Simulation summary

formula & space group & theory & electronic density of states near the Fermi level (within about 0.2 eV) [states/eV per atom] \\
\hline
Pd-Cd compound Pd$_3$Cd & Pm$\bar{3}$m & HSE & 0.548 \\